{"compound": "H2S adsorbed on 4H-SiC(000-1), with one H on each top C atom", "system": "coverage 1.02 per nm², intact", "method": "CCSD(T)-corrected RPA+rSE//r²SCAN+rVV10", "remark": "not checked against measurements", "adsorption energy (negative if bound) [eV]": -0.14}
{"compound": "C₂H₂ adsorbed on the silicon-terminated (021) face of the C49 polymorph of TiSi₂ (a axis shortest, b axis longest)", "method": "optB88-vdW//rev-vdW-DF2", "remark": "the same calculation in rev-vdW-DF2 missed its lab check", "adsorption energy (negative if bound) [eV]": -2.34, "formation energy (against CH4(g) and H2(g)) [eV]": 2.09}
{"compound": "MoOBr₄* on Mo(110)", "method": "r²SCAN+rVV10//rev-vdW-DF2", "remark": "the same calculation in rev-vdW-DF2 missed its lab check; some starts fell apart, so it may be short-lived", "adsorption energy (negative if bound) [eV]": -7.23, "formation energy (against Mo(s), HBr(g), H2O(g) and H2(g)) [eV]": -8.19}
{"compound": "MgCp2 adsorbed on fluorinated α-Al2O3(0001), with 15.3 bridging F per nm²", "system": "molecular adsorption, coverage 0.73 nm⁻²", "method": "r²SCAN+rVV10", "remark": "not checked against measurements", "adsorption energy (negative if bound) [eV]": -0.40}
{"compound": "H₂S on C-type (bixbyite) Y₂O₃(111) after fluorination to 9.3 F per square nanometre", "system": "molecular adsorption, coverage 0.52 nm⁻²", "method": "ωB97M-V//r²SCAN+rVV10", "remark": "not checked against measurements; one of several forms of this termination; at best metastable, as a reacted form is lower in r2SCAN+rVV10", "adsorption energy (negative if bound) [eV]": -0.51}
{"compound": "atomic F adsorbed on TiN(111), with a full layer of O in the places of the next N", "system": "coverage of 1.08 nm⁻²", "method": "RPBE", "remark": "not checked against measurements; an idealized termination; a bond of the surface opens", "adsorption energy (negative if bound) [eV]": -5.07, "adsorption energy (against half a free F2 molecule) [eV]": -4.09}
{"compound": "octafluorocyclobutane adsorbed on Si0.5Ge0.5(100), with OH on each dimer's Si and H on its Ge, on alternate sides of the row", "system": "coverage 0.82 per nm², intact", "method": "r²SCAN+rVV10", "remark": "not checked against measurements; one random arrangement of the alloy", "adsorption energy (negative if bound) [eV]": -0.45}
{"compound": "CH2CHCHCO adsorbed on Ir(211)", "method": "RPBE//rev-vdW-DF2", "remark": "the same calculation in rev-vdW-DF2 missed its lab check", "adsorption energy (negative if bound) [eV]": -2.43, "formation energy (against CH4(g), H2O(g) and H2(g)) [eV]": 4.29}
{"compound": "NbCl₅ adsorbed on hydroxylated α-cristobalite SiO₂(101) with 4.9 single Si–OH groups per nm²", "system": "molecular adsorption, coverage 0.61 nm⁻²", "method": "rev-vdW-DF2//r²SCAN+rVV10", "remark": "the same calculation in r2SCAN+rVV10 missed its lab check", "adsorption energy (negative if bound) [eV]": -0.88}
{"compound": "HCHO adsorbed on hydroxylated m-HfO₂(-111), 2.3 terminal + 2.3 bridging OH nm⁻²", "system": "molecular adsorption, coverage 0.76 nm⁻²", "method": "r²SCAN+rVV10", "remark": "not checked against measurements; a bond of the surface opens", "adsorption energy (negative if bound) [eV]": -1.53}
{"compound": "trisilylamine adsorbed on Si(100)-(2×1), with one Cl on each dimer atom", "system": "molecular adsorption, coverage 0.85 nm⁻²", "method": "rev-vdW-DF2//r²SCAN+rVV10", "remark": "not checked against measurements", "adsorption energy (negative if bound) [eV]": -0.33}
{"compound": "NH₃/NiSi(010), clean surface, Pnma setting (b shortest)", "system": "molecular adsorption, coverage 0.89 nm⁻²", "method": "r²SCAN+rVV10", "remark": "not checked against measurements; the thin slab distorts; the surface is metastable, as it has a lower form", "adsorption energy (negative if bound) [eV]": -1.31}
{"compound": "Si(nPr)Cl3 adsorbed on β-Si3N4(0001) with 6.0 NH2 and 6.0 NH per nm²", "system": "molecular adsorption, coverage 0.67 nm⁻²", "method": "RPBE-D3//r²SCAN+rVV10", "remark": "not checked against measurements", "adsorption energy (negative if bound) [eV]": -0.59}
{"compound": "AlMe2Cl adsorbed on fluorinated wurtzite ZnO(0001), with 5.6 bridging F per nm²", "system": "molecular adsorption, coverage 0.92 nm⁻²", "method": "ωB97M-V//r²SCAN+rVV10", "remark": "not checked against measurements; the slab has an unscreened polarization field; counts from the monomer, though the vapour can be largely dimers; at best metastable, as a reacted form is lower in r2SCAN+rVV10; a bond of the surface opens", "adsorption energy (negative if bound) [eV]": -2.49}
{"compound": "Al(CH3)3 adsorbed on Al-terminated RuAl(100) precovered with 22.3 Ru per nm²", "system": "1.07 nm² cell", "method": "optB88-vdW//rev-vdW-DF2", "remark": "the same calculation in rev-vdW-DF2 missed its lab check on clean surfaces; the program warned about an electronic state; an adsorbed state may be short-lived; it may split as it lands; the layer is metastable", "adsorption energy (negative if bound) [eV]": -3.47, "change in adsorption energy from the clean surface (positive if weaker) [eV]": -2.00}
{"compound": "SiH3(NEt2) adsorbed on Ru(0001), with a quarter layer of O in hcp hollows (2×2)", "system": "coverage 0.99 per nm², intact", "method": "rev-vdW-DF2", "remark": "not checked against measurements; at best metastable, as a reacted form is lower in r2SCAN+rVV10", "adsorption energy (negative if bound) [eV]": -1.32}
{"compound": "W(NtBu)2(NMe2)2 adsorbed on a free monolayer of MoS2", "system": "coverage 0.72 per nm², intact", "method": "RPBE-D3//r²SCAN+rVV10", "remark": "not checked against measurements", "adsorption energy (negative if bound) [eV]": -0.96}
{"compound": "C₂H₄/NbSi₂(10-12) (Si-terminated)", "method": "RPBE//rev-vdW-DF2", "remark": "the same calculation in rev-vdW-DF2 missed its lab check", "adsorption energy (negative if bound) [eV]": -0.48, "formation energy (against CH4(g) and H2(g)) [eV]": 1.95}
{"compound": "CH₃OH adsorbed on the Al/Sc termination of Al₃Sc(111)", "method": "r²SCAN+rVV10//rev-vdW-DF2", "remark": "the same calculation in rev-vdW-DF2 missed its lab check", "adsorption energy (negative if bound) [eV]": -0.98, "formation energy (against CH4(g), H2O(g) and H2(g)) [eV]": 0.30}
{"compound": "C2H2 adsorbed on Rh(111) precovered with 3.0 CHC per nm²", "system": "1.01 nm² cell", "method": "r²SCAN+rVV10//rev-vdW-DF2", "remark": "the same calculation in rev-vdW-DF2 missed its lab check on clean surfaces; the slab's lower magnetic state isn't used", "adsorption energy (negative if bound) [eV]": -2.95, "change in adsorption energy from the clean surface (positive if weaker) [eV]": 0.20}
{"compound": "Mo(CO)₆/graphene (freestanding)", "system": "molecular adsorption, coverage 0.77 nm⁻²", "method": "rev-vdW-DF2//r²SCAN+rVV10", "remark": "not checked against measurements", "adsorption energy (negative if bound) [eV]": -0.36}
{"compound": "H2O adsorbed on amorphous Si2N2O with 1.7 NH2, 3.4 OH and 3.4 NH per nm²", "system": "coverage 0.85 per nm², intact", "method": "ωB97M-V//r²SCAN+rVV10", "remark": "not checked against measurements; one small patch, and a learned potential made the glass; the surface is metastable, as it has a lower form", "adsorption energy (negative if bound) [eV]": -0.80}
{"compound": "NH₃ on C-type (bixbyite) In₂O₃(111) after fluorination to 10.1 F per square nanometre", "system": "molecular adsorption, coverage 0.56 nm⁻²", "method": "RPBE-D3//r²SCAN+rVV10", "remark": "not checked against measurements; one of several forms of this termination; a bond of the surface opens", "adsorption energy (negative if bound) [eV]": -1.50}
{"compound": "Si₂H₆ on the Ge(100)-(2×1):H surface, one H on every dimer atom", "system": "molecular adsorption, coverage 0.78 nm⁻²", "method": "ωB97M-V//r²SCAN+rVV10", "remark": "not checked against measurements", "adsorption energy (negative if bound) [eV]": -0.51}
{"compound": "Al(Me-amd)I2 adsorbed on Al-terminated θ-CuAl2(001)", "system": "Me-amd: N,N'-dimethylacetamidinate", "method": "RPBE//rev-vdW-DF2", "remark": "the same calculation in rev-vdW-DF2 missed its lab check", "adsorption energy (negative if bound) [eV]": -0.05, "formation energy (against Al(s), CH4(g), NH3(g), HI(g) and H2(g)) [eV]": 2.17}
{"compound": "surface fragment Al(Me-amd)Cl₂ on the Al/Ni-terminated (110) face of NiAl", "system": "Me-amd: N,N'-dimethylacetamidinate", "method": "RPBE//rev-vdW-DF2", "remark": "the same calculation in rev-vdW-DF2 missed its lab check", "adsorption energy (negative if bound) [eV]": 0.12, "formation energy (against Al(s), CH4(g), NH3(g), HCl(g) and H2(g)) [eV]": 2.12}
{"compound": "HfCl₄ adsorbate on a clean TiO₂(101) substrate (anatase phase)", "system": "molecular adsorption, coverage 0.86 nm⁻²", "method": "HSE06-D3//r²SCAN+rVV10", "remark": "not checked against measurements", "adsorption energy (negative if bound) [eV]": -2.90}
{"compound": "Al(CH2CHCH2)Cl2 adsorbed on Al/Rh-terminated RhAl(110)", "method": "RPBE//rev-vdW-DF2", "remark": "the same calculation in rev-vdW-DF2 missed its lab check", "adsorption energy (negative if bound) [eV]": -1.09, "formation energy (against Al(s), CH4(g), HCl(g) and H2(g)) [eV]": 0.56}
{"compound": "cyclo[C(CH₂CH₃)(SiCl₃)CHCHCHCH]/δ-Ni₂Si(100), Ni-terminated (axes b < a < c)", "method": "RPBE//rev-vdW-DF2", "remark": "the same calculation in rev-vdW-DF2 missed its lab check", "adsorption energy (negative if bound) [eV]": -0.39, "formation energy (against CH4(g), SiH4(g), HCl(g) and H2(g)) [eV]": 5.81}
{"compound": "CH₃Cl* on Co(0001)", "method": "r²SCAN+rVV10//rev-vdW-DF2", "remark": "the same calculation in rev-vdW-DF2 missed its lab check", "adsorption energy (negative if bound) [eV]": -0.56, "formation energy (against CH4(g), HCl(g) and H2(g)) [eV]": 0.38}
{"compound": "SiH₄ on am-Ta₂O₅ with a surface OH concentration of 4.7×10¹⁴ cm⁻²", "system": "molecular adsorption, coverage 0.79 nm⁻²", "method": "HSE06-D3//r²SCAN+rVV10", "remark": "not checked against measurements; one small patch, and a learned potential made the glass; the surface is metastable, as it has a lower form", "adsorption energy (negative if bound) [eV]": -0.51}
{"compound": "NH/W(110), clean surface", "system": "molecular adsorption, coverage 0.88 nm⁻²", "method": "vdW-DF2", "remark": "the same calculation in r2SCAN+rVV10 missed its lab check", "adsorption energy (negative if bound) [eV]": -5.49}